- CsAcHgSe3 (space group Cmcm, No. 63): r2SCAN+rVV10 shortest Hg–Se bond length 2.62 Å, shortest Ac–Se bond length 3.09 Å, shortest Cs–Se bond length 3.61 Å
- C22H18Ag4N4O8 (space group P-1, No. 2): r2SCAN+rVV10 energy above hull (E_hull) 245 meV per atom, cohesive energy of the solid 5.01 eV per atom, mass per unit volume 2.78 g/cc
- Ba3Sr2Al5Sn (space group P-6m2, No. 187): r2SCAN meta-GGA unscreened Drude plasma energy 2.39 eV, minimum unscreened plasma energy over polarizations 2.13 eV, energy of the lowest plasmon mode 10.63 eV, αs (opaque sample) 49 %, luminous transmittance T_lum for a 10 nm thin film 24 %, bandwidth of hyperbolic dispersion 0.00 eV
- KSnIO6 (space group P312, No. 149): r2SCAN meta-GGA n-type DOS effective mass 0.61 m_e, CB effective density of states at 300 K 1.2e+19 cm⁻³, energy of the next conduction band above the lowest one 3.01 eV, hole effective mass 16 m_e, mh* (DOS) 20 m_e, effective density of states for holes at T = 300 K 2.3e+21 cm⁻³
- CsNaAgH3 (space group P21/m, No. 11): r2SCAN meta-GGA energy above hull (E_hull) 67 meV per atom, cohesive energy of the solid 2.06 eV per atom, mass per unit volume 3.56 g/cc
- Ba2CuTeO6 (space group P-1, No. 2): r2SCAN meta-GGA C24 -3.2 GPa, C25 -8.8 GPa, C26 -2.9 GPa, C34 2.0 GPa, C35 -4.4 GPa, C36 -1.8 GPa
- Sr10CoFe4Mo5O30 (space group P1, No. 1): r2SCAN+U width of the fully spin-polarized energy window below the VBM 1.09 eV, spin splitting between the conduction band edges 0.20 eV
- Sb3Te (space group Cmcm): r2SCAN+rVV10 ε2^inter(0.5 eV) 98, ε2^inter(0.75 eV) 77, ε2^inter(1 eV) 70, ε2^inter(1.25 eV) 55, ε2^inter(1.5 eV) 41, ε2^inter(2 eV) 19
- Tl2U2SnSe6 (space group C2/m, No. 12): r2SCAN+rVV10 magnetic moment 0.00 μB/atom
- Sr2Rh4ZnGa3 (space group P-4m2, No. 115): r2SCAN meta-GGA number of electrons in occupied 4d states per Rh atom 8.6, centre of gravity of the occupied Rh 4d states with respect to the Fermi energy -2.05 eV, number of electrons in occupied 3d states per Zn atom 10, centre of gravity of the occupied Zn 3d states with respect to the Fermi energy -7.04 eV, number of electrons in occupied 4s states per Ga atom 1.3, centre of gravity of the occupied Ga 4s states with respect to the Fermi energy -6.59 eV
- Pd2CuIn3 (space group P4/mmm, No. 123): r2SCAN meta-GGA magnitude of e²qQ/h at the Cu site 7.30 MHz, frequency of the uppermost Cu NQR line 3.65 MHz
- C16H20N10O8Zn (space group P-1, No. 2): r2SCAN+rVV10 energy separation between the two highest valence bands 0.08 eV
- CrV3S6 (space group P1, No. 1): r2SCAN meta-GGA average volume per atom 17.2 Å³/atom
- Ba6AsTe2I3 (space group C2/m, No. 12): r2SCAN+rVV10 number of electrons in occupied 5p states per Ba atom 6.0, centre of gravity of the occupied Ba 5p states with respect to the Fermi energy -14.94 eV, number of electrons in occupied 4s states per As atom 1.8, centre of gravity of the occupied As 4s states with respect to the Fermi energy -10.17 eV, number of electrons in occupied 4p states per As atom 5.0, centre of gravity of the occupied As 4p states with respect to the Fermi energy -2.25 eV
- Mg3Pt4Cu (space group P4/mmm, No. 123): r2SCAN meta-GGA Vzz(Cu) -1.82 ×10²¹ V/m², quadrupole asymmetry parameter for copper 0.00, magnitude of e²qQ/h at the Cu site 9.67 MHz, frequency of the uppermost Cu NQR line 4.83 MHz
- La3Ir2Si4 (space group C2/m, No. 12): r2SCAN meta-GGA maximum ρλ over the transport axes 33.0 ×10⁻¹⁶ Ω m²